B1 lead(II) sulfide, Ru_i, using elemental reference phases for the atomic chemical potentials by hybrid DFT (HSE06) (remark: a lower state may be missing; a hybrid suits this metal reservoir poorly; not checked against measurements) => formation energy with the Fermi level at midgap 2.56 eV, most stable charge state with the Fermi level at midgap 2 e, formation energy (charge +3, Fermi level at VBM) 1.55 eV, formation energy (charge +2, Fermi level at VBM) 1.76 eV, formation energy (charge 0, Fermi level at VBM) 2.69 eV
GaAs (space group F-43m), As vacancy at the As core of the Lomer edge dislocation, Burgers vector 1/2⟨110⟩, line along ⟨110⟩, glide plane (001), core structure: 5/7 ring, one defect per 16.0 Å of line by DFT (r2SCAN) (remark: this method missed its lab check in Si; the crystal between the cell's cores is strongly sheared) => segregation energy to the dislocation for charge state 0, sign chosen so that positive means attraction 1.63 eV
TaN (tantalum mononitride) (space group P-6m2), Bi diffusion via vacancies, at a Ta lattice site with a paired Ta vacancy, rich limits bounded by the pure elements or by spontaneously forming vacancies, no competing compounds included by optB86b-vdW on r2SCAN geometries (remark: the same calculation in r2SCAN missed its lab check; a structure wasn't relaxed in its final electronic state; diffusion in real samples may be far faster) => activation energy of diffusion with equilibrium vacancies, Ta-rich 6.66 eV, activation energy of diffusion with equilibrium vacancies, N-rich 4.00 eV
reaction Ir(EtCp)(chd)* → Ir(chd)* + (EtCp)* on Ir(111) precovered with 5.6 CO per nm², 1.61 nm² cell, chd: 1,3-cyclohexadiene by rev-vdW-DF2 (remark: this method missed its lab check on clean surfaces' barriers; DFT didn't follow the whole path; the saddle is mainly another motion than the bond's breaking; the clean surface's value is doubtful) => TS energy shift, covered minus clean surface, gas-referenced 0.22 eV
RuH2(PF3)4 adsorbate on the Al termination of RuAl(100) with an existing CH3 adlayer (2.5 CH3 nm⁻²), supercell area of 1.61 nm² by rev-vdW-DF2 (remark: an adsorbed state may be short-lived) => longest intra-adsorbate Ru-P bond length 2.27 angstrom, longest intra-adsorbate F-P bond length 1.58 angstrom, longest intra-adsorbate Ru-H bond length 1.70 angstrom
the gas-phase ligand exchange VCl4 + Al(C2H5)3 → V(C2H5)Cl3 + Al(C2H5)2Cl by ωB97M-V//ωB97X-D3(BJ) (remark: not checked against measurements; part of the path wasn't followed, so the barrier may be higher) => transition-state enthalpy at 298 K (relative to the separated reactants, doublet path) -21.7 kJ/mol
otherwise H-covered 3C-SiC(001)-2×1, reaction C2H2(g) → C2H2* (addition to dangling bonds; one C atom bonds to the bare site) at a bare Si atom, a neighbouring Si bears H, 1.52 nm² cell by rev-vdW-DF2//r2SCAN+rVV10 (remark: r2SCAN+rVV10 missed its lab check on barriers) => activation energy with respect to the adsorbed reactant 0.10 eV, ΔETS with reactants at infinite separation as reference -0.06 eV, activation energy of the reverse reaction 0.86 eV, ΔE‡_overall, largest rise from any state to a subsequent one 0.10 eV
Pca2_1 Hf0.5Zr0.5O2 (010) slab in vacuum (6 cation layers), 3 H2O adsorbed for every 27 Å² of each face, alternately stacked Hf and Zr planes, polar direction parallel to c by LDA on r2SCAN+rVV10 geometries (remark: the same calculation in r2SCAN+rVV10 missed its lab check; the bare film is only metastable) => E_ads per H2O on the clean slab (negative if exothermic) -1.697 eV
the reaction HCOOH* → HCO* + OH* on Ru(10-15) precovered with 1.8 (Cp) per nm², 1.69 nm² cell by optB88-vdW//rev-vdW-DF2 (remark: the same calculation in rev-vdW-DF2 missed its lab check on clean surfaces' barriers) => forward barrier Ea,fwd, referenced to the adsorbed reactant 0.40 eV, transition-state energy relative to the separately adsorbed products 1.41 eV
amorphous 10:1:1 indium-gallium-zinc oxide, O atom (bonded to 4 In at 2.12 to 2.27 Å) (the lower in coupling of 2 such), defect-free, melt-quenched sample 7 by HSE06 on r2SCAN geometries (remark: such values missed their lab check; a learned potential made the glass) => ¹⁷O NMR quadrupolar coupling parameter C_Q -2.92 MHz
clean (001) face of TiSi2 in the C54 structure, C atom (bonded to 2 Si and 3 Ti of the surface) of reacted CF (split into C (on Si and Ti) and F (on Ti)), coverage 0.64 × 10¹⁴ cm⁻² by r2SCAN on r2SCAN+rVV10 geometries (remark: the thin slab distorts; the surface is metastable, as it has a lower form; other products may be lower) => Bader atomic charge q(C) in the electronic ground state -2.54 e, QTAIM charge of C in the presence of the core hole, including the hole's charge -2.28 e, extra electrons in the adsorbate's Bader volumes with the core hole relative to the ground state (overestimate of charge transfer) 0.74
antipolar Pbca phase of HfO2 with Y substituted on 6.25% of the cation sites and 1.56% of the O sites vacant for charge compensation, polar-phase (111) in-plane lattice, ε∥ = -3%, this phase in its lowest-energy epitaxial orientation, single quasirandom Hf30Y2O63 supercell by DFT-PBEsol (remark: not checked against measurements) => energy difference from the polar Pca2_1 film, E − E_film(Pca2_1) -11.8 meV per formula unit